Calculated properties

We ran ωB97M-V/SMD//B3LYP-D4 with no outer waters on the aqueous conversion of [WO2(H2SiO4)(H3SiO4)(OH)(H2O)]²⁻ (distorted octahedral, singlet, ligand bound by 2 O, protonated at O ×5) to [WO2(H2SiO4)(H3SiO4)(OH)]²⁻ (octahedral, singlet, ligand bound by 3 O, protonated at O ×5) (balanced by liquid water; ligand, in any protonation state: silicate) (remark: not checked against measurements) and found that its ΔG° at 25 °C is -6.5 kJ/mol. We ran DFT-HSE06 on a substitutional iridium impurity at the gallium site (IrGa) in β-Ga₂O₃ (ground-state configuration in each charge state) (remark: not checked against measurements) and found that its relaxation volume of the defect with charge +1, electron chemical potential at the VBM is 2.6 Å³ and its relaxation volume of the defect with charge +1, electron chemical potential at the CBM is 10.0 Å³. We ran r2SCAN with semicore states on a Zn atom (bonded to 4 O at 1.92 to 2.04 Å) in a-InZnO (In:Zn = 2:1) (defect-free quenched configuration #5) (remark: such values missed their lab check; a learned potential made the glass) and found that its ⁶⁷Zn NQCC (C_Q) is 18.7 MHz. When near-interfacial O_i defect in an a-ZrO₂/a-Al₂O₃ stack (depth of 5.1 Å in amorphous Al₂O₃ from interface 2, 2 O neighbor(s) in charge state +2, 3 Al neighbor(s) in charge state -2) is calculated with HISS (remark: one site in one model; a metastable level in HSE06; the defect moves or rebonds away from this site; the same calculation in HSE06 missed its lab check), the (0/-1) charge transition level above the a-ZrO₂ VBM is 2.77 eV. When Si-site W at the coincidence heterointerface of CoSi₂(111) (Si termination) with TaN(0001) (WC prototype, N termination) (A = 0.86 nm² per solute, coincidence lattice of 7:12 surface meshes, azimuthal rotation 10.9°, TaN strained by -2.2% and -2.2%) is calculated with DFT-r2SCAN (remark: not checked against measurements; an idealized interface, with no sites tried inside the TaN; a lower structure may exist; the clean interface may be only metastable), the minimum segregation energy over all sites, relative to a substitutional site in bulk CoSi₂ (negative if bound) is -0.84 eV. When a pair made of a substitutional silver impurity at the zinc site and a zinc-site vacancy (AgZn–VZn) in zincite (OZn) (charge 0, spin 1/2, about Cs symmetry, nucleus: O with 4 Zn at 1.98 Å, 2.98 Å from the atom with the most spin) is calculated with PBEsol on HSE06 geometries (remark: not a gapped ground state in this method), the ¹⁷O isotropic hyperfine coupling constant is -1.59 MHz, the ¹⁷O dipolar hyperfine coupling T (A∥ = a_iso + 2T) is -6.17 MHz and the integrated spin magnetization in the atom's Voronoi volume is 0.039 electrons. When C on As's site next to C on As's site in CuAu-I ordered InGaAs2 (space group P-4m2) (In and Ga in alternate (001) planes (the real alloy is mostly random), charge +2, C1 symmetry) is calculated with HSE06 at r2SCAN's lattice, the d(C–C) at the defect (64-site cell, 1 k-point) is 1.250 Å. When a shorted metal-ferroelectric-metal structure of Pca2_1 Hf₀.₅Zr₀.₅O₂(111) with Ru(0001) as top and bottom electrodes (6 cation planes, ordered alloy film, hcp Ru strained in-plane to the film, monodomain with abrupt interfaces, P from cubic fluorite, top electrode's first atomic layer swapped entirely for Mo, down-polarized (away from the top interface)) is calculated with PBEsol on r2SCAN+rVV10 geometries (remark: the same calculation in HSE06 missed its lab check), the n-type Schottky barrier with polarisation pointing away from the interface is 0.98 eV, the conduction-band offset from the electrode Fermi level (P toward the interface) is 1.76 eV, the Schottky barrier for holes ΦBp (P away from the contact) is 3.05 eV and the Schottky barrier for holes ΦBp (P toward the contact) is 2.27 eV. We ran rev-vdW-DF2 on TaI₅ adsorbed on the Al-terminated Al₃Ta(110) surface precovered with 17.2 Al atoms/nm² (supercell area of 1.4 nm²) (remark: this method missed its lab check on clean surfaces; the surface itself rearranges) and found that its adsorption energy, with more negative values meaning stronger binding is -2.18 eV. We ran LAK on r2SCAN geometries on a Zn atom (bonded to 3 O; to 4 O without the defect; 1.71 Å from the defect) at an O vacancy with one H 3.0 Å away (charge -1; as H on metal; the missing O was bonded to 1 In and 2 Zn; the metals nearest to the vacant site are In at 1.5 Å, Zn at 1.7 Å, Zn at 2.6 Å, Ga at 3.1 Å and Zn at 3.1 Å) in amorphous mixed oxide of indium, gallium and zinc in the atomic proportions 1:1:4 (remark: such values missed their lab check; a learned potential made the glass; metals trap two of the electrons, and in HSE06 such forms are almost never as stable as charge +1) and found that its ⁶⁷Zn NQCC (C_Q) is 14.3 MHz. We ran r2SCAN+rVV10 on the band of the bend of GeH bonded to three Ge (4 modes per cell) beside the reacting site before the step Si2H6(g) → Si2H5* + H* (at two bonded surface atoms (bare Ge and bare Ge)) on otherwise H-passivated (110) surface of Ge (1.4 nm² surface cell) and found that its harmonic vibrational frequency (intensity-weighted average) is 576 1/cm and its harmonic frequency ω of the deuterated analog (D for H) is 411 1/cm. We ran rev-vdW-DF2//r2SCAN+rVV10 on initially bare Nb(110), after adsorbing 1.1 O per nm² (0.92 nm² cell) (remark: r2SCAN+rVV10 missed its lab check on level shifts) and found that its Φ is 4.67 eV and its change in work function from the unmodified surface is -0.05 eV. We ran DFT-r2SCAN on Ru at the Cu(111)/W(110) coincidence interface (lowest-energy site, 1 solute atom per 1.11 nm², 10:8 coincidence of surface unit cells, 5.3° in-plane rotation, W strained by -0.3% and -2.3%) (remark: an idealized interface, with no sites tried inside the W) and found that its d_min(Ru-Cu) at the Ru solute is 2.50 Å, its d_min(Ru-W) at the Ru solute is 2.56 Å, its Bader charge of solute Ru is -0.44 e and its Ru solute Voronoi volume is 13.0 Å³. When an In atom (bonded to 6 O; 3.09 Å from the defect) at interstitial H (charge -1; as H on metal; nearest metals In at 1.9 Å, In at 2.0 Å, Ga at 2.7 Å, In at 3.1 Å and Zn at 3.2 Å) in amorphous mixed oxide of indium, gallium and zinc in the atomic proportions 2:3:1 is calculated with DFT-r2SCAN (remark: not checked against measurements; a learned potential made the glass; usually not the lowest form at this charge; includes a lasting rearrangement of the glass; without the cell's charged background, about 0.2 eV higher per unit of positive charge; with the core hole its sign may differ), the initial-state chemical shift of the In 1s binding energy from its mean in the defect-free film is -0.28 eV and the initial-state chemical shift of the In 1s XPS binding energy from the same atom's defect-free value is -0.95 eV. When atomic Cl adsorbed on Si-terminated NbSi2(10-12) precovered with 9.1 Cl per nm² (1.53 nm² cell) is calculated with rev-vdW-DF2 (remark: the surface itself rearranges; the layer rearranges into a higher form than its reference, and a lower one may exist; the layer has a lower arrangement that the search missed; the search may have missed a lower arrangement of the layer; may include a further rebuilding of the surface), the d_min(Cl–Si), adsorbate Cl to surface Si is 2.06 Å. When interstitial O near the interface of amorphous SiO2 on amorphous InGaZnO4 (4.7 Å into the amorphous InGaZnO4 from interface 1, bonded to 1 Ga + 1 In + 1 O at charge +2, bonded to 2 Ga + 2 In at charge -2) is calculated with HISS (remark: one site in one model; a metastable level in HSE06; the glass itself may hold the carrier; includes a wider rearrangement of the stack; the defect moves or rebonds away from this site; not converged with the cell's size; the same calculation in HSE06 missed its lab check), the (0/-1) charge transition level above the a-InGaZnO₄ VBM is 3.23 eV. When hydrogen in an interstitial position (Hᵢ) in fluorite CaF₂ (total magnetic moment 0 μB for q = +1 and 1 μB for q = 0) is calculated with DFT-HSE06 (remark: one charge is never the lowest (negative U); one vibration describes it poorly; such barriers missed their lab check, and real ones can be far lower), the classical h⁺ capture barrier (CCD curve crossing, q_initial = 0) is 0.04 eV. We ran DFT-PBEsol on a single manganese atom on the (100) face of silver (remark: the same calculation in r2SCAN+rVV10 missed its lab check on metal adatoms) and found that its adatom binding energy relative to the free atom (negative = bound) is -2.559 eV. When a pair made of a substitutional gallium impurity at the hafnium site and a substitutional silicon impurity at the hafnium site (GaHf–SiHf) in HfO₄Zr (space group Pc, #7) (polar orthorhombic phase, Hf and Zr in alternate (001) planes, charge 0, spin 1/2, about C1 symmetry, nucleus: O with 1 Ga at 1.89 Å, 1 Zr at 2.15 Å and 1 Hf at 2.22 Å, 2.99 Å from the atom with the most spin) is calculated with r2SCAN on HSE06 geometries (remark: a lower, rearranged state exists), the electric quadrupole interaction constant eQV_zz/h of O-17 is -3.83 MHz and the integrated spin magnetization in the atom's Voronoi volume is 0.021 electrons. We ran G0W0@ωB97X-D3(BJ)//ωB97X-D3(BJ) on gaseous BMe2(NEtMe) (name: (ethylmethylamino)dimethylborane) and found that its binding energy of occupied level 1, counted from the highest, with levels of like energy grouped is 9.2 eV, its binding energy of occupied level 2, counted from the highest, with levels of like energy grouped is 10.8 eV, its binding energy of occupied level 3, counted from the highest, with levels of like energy grouped is 12.0 eV, its binding energy of occupied level 4, counted from the highest, with levels of like energy grouped is 12.4 eV, its binding energy of occupied level 5, counted from the highest, with levels of like energy grouped is 13.3 eV and its binding energy of occupied level 6, counted from the highest, with levels of like energy grouped is 13.9 eV. When a Si atom (bonded to 3 C and N) of intact adsorbed SiMe3(NMe2) on AlN(0001) with 3/4 ML of F (1 ML = one per top-layer Al atom) (θ = 1.00 nm⁻²) is calculated with r2SCAN on r2SCAN+rVV10 geometries (remark: the slab has an unscreened polarization field; a bond of the surface opens), the net Bader charge of the silicon atom in the ground state is 2.80 e, the final-state Bader charge of Si, including the core-hole charge is 1.94 e and the number of electrons gained by the adsorbate on core-hole formation from Bader analysis, which overestimates the charge transfer is 0.14. We ran PBEsol on rescaled r2SCAN geometries on cleavage along a (0001) plane decorated with H interstitials in hexagonal Ru (space group P6₃/mmc, #194) (hydrogen sheet concentration 7.9/nm², equivalent to 1 in every 2 primitive planar cells, neutral supercell, split at an interlayer distance of 2.13 Å) (remark: not checked against measurements) and found that its Griffith work of fracture after relaxation (both fracture surfaces together) is 4.93 J/m2. We ran rev-vdW-DF2 on W(CH₃)₆ on Si-terminated tetragonal WSi₂(112) in the presence of preadsorbed tungsten (18.5 × 10¹⁴ atoms/cm²) (supercell area of 1.24 nm²) (remark: this method missed its lab check on clean surfaces; an adsorbed state may be short-lived; it may split as it lands; the layer is metastable) and found that its adsorption energy, with more negative values meaning stronger binding is -4.36 eV. When the reaction PH2C(CH3)3(g) → PHC(CH3)3* + H* (dissociative adsorption) at two atoms of one trimer (bare As and bare As) on clean GaAs(111)B-2×2 (1.66 nm² cell) is calculated with r2SCAN+rVV10, the R(P-As) in the transition-state geometry, new bond is 2.67 Å, the R(H-As) in the transition-state geometry, new bond is 1.56 Å, the d(P–H) at the TS (bond cleaved) is 2.41 Å and the lower bound on the imaginary vibrational wavenumber of the transition state is 460 1/cm. We ran rev-vdW-DF2//r2SCAN+rVV10 on the etch step *PH2 + *PH → *P + PH3(g) (PH3 forming from PH2 and a neighbouring PH; once the site has reacted with 3 HCl) on InP (110) surface, no adsorbates (1.47 nm² supercell) (remark: not checked against measurements; a better way to the gas may need less; a higher saddle may lie on the way; the initial surface may have a lower form; the reference surface relaxed to a lower form; the saddle covers only a later part of the step) and found that its Ea,overall (largest rise from any state to a later one, incl. desorption) is 1.28 eV. When a pair made of a substitutional zinc impurity at the indium site and a substitutional zirconium impurity at the indium site (ZnIn–ZrIn) in cubic In₂O₃ (charge 0, on the In site with 6 O at 2.18 Å and the In site with 6 O at 2.13 to 2.23 Å, atom: O with 2 In at 2.13 to 2.19 Å, 1 Zr at 2.14 Å and 1 Zn at 2.24 Å, 2.1 Å from the defect) is calculated with HSE06 ΔSCF on r2SCAN geometries (remark: such values missed their lab check), the binding-energy shift of the O 1s photoemission peak from its position in the defect-free material is -0.13 eV. When a parallel bilayer of GaSe-type AlSe on GaSe with its upper layer shifted 1/6 of the cell's long diagonal from AbbA AbbA stacking (sites lettered from the bottom, anions in capitals, strained to a common lattice, AbbA BccB is at 1/3) is calculated with r2SCAN+rVV10 (remark: not checked against measurements), the total energy relative to the AbbA BccB-stacked bilayer is 38.83 meV per unit cell, the vertical distance between the nearest atomic planes of adjacent layers is 3.696 Å and the electrostatic potential difference (vacuum above minus vacuum below) is 19.9 mV. We ran rev-vdW-DF2 on the band of the O-H stretch of hydrogen-bonded OH bonded to three Hf (one mode per cell) at the reacting site after the step O-H* + O-MoO2Cl* → (O)2MoO2* + HCl (earlier: MoO2Cl2 binds at O-H and loses Cl as HCl) on hydroxylated m-HfO₂(-111) with 2.3 terminal and 2.3 bridging OH groups per nm² (1.3 nm² surface cell) (remark: other bonds also changed, which the equation doesn't show; the product may have lower forms) and found that its mean internuclear distance r of the bonds taking part in the stretch is 0.984 Å. We ran r2SCAN ΔSCF on r2SCAN+rVV10 geometries on a surface Co atom (bonded to 9 Co, and to Cl and Ti of the adsorbate; 0.2 Å above the adsorbate-free surface's top heavy atom) beside the adsorbed product of the step TiCl4 → TiCl3* + Cl* on clean Co(0001) (θ = 1.19 nm⁻²) (remark: its lab check passed, but had no case like this; its calibration, in a metal, may not carry over; the product may have lower forms; about the mean of a spin-split line) and found that its Co 2p3/2 binding energy (referenced to the Fermi level, calibrated to one measured line) is 778.30 eV. When a pair made of a substitutional niobium impurity at the zirconium site and hydrogen in an interstitial position (Nb_Zr–Hᵢ) in m-O₂Zr (charge +1, spin 1/2, about C1 symmetry, nucleus: Zr with 7 O at 2.05 to 2.26 Å, 3.54 Å from the atom with the most spin) is calculated with r2SCAN on HSE06 geometries (remark: hardly checked against measurements for such a metal; the isotropic part lacks core polarization; in a test radical the isotropic part was over 25% off the all-electron value), the ⁹¹Zr anisotropic hyperfine coupling constant b (A∥ = a + 2b) is -0.40 MHz. When an O atom (bonded to 3 In at 2.01 to 2.05 Å) in a-InGaO (In:Ga = 3:1) (defect-free quenched configuration #5) is calculated with LAK on r2SCAN geometries (remark: such values missed their lab check; a learned potential made the glass), the ¹⁷O NMR quadrupolar coupling parameter C_Q is 4.56 MHz. When a Zn atom (bonded to 4 O; 2.55 Å from the defect) at interstitial H (charge +1; as a hydroxyl; nearest metals Zn at 2.4 Å, Zn at 2.5 Å, Zn at 2.6 Å, Ga at 2.9 Å and Zn at 3.2 Å) in amorphous mixed oxide of indium, gallium and zinc in the atomic proportions 2:1:3 is calculated with LAK on r2SCAN geometries (remark: such values missed their lab check; a learned potential made the glass; includes a lasting rearrangement of the glass), the ⁶⁷Zn NQCC (C_Q) is 11.5 MHz.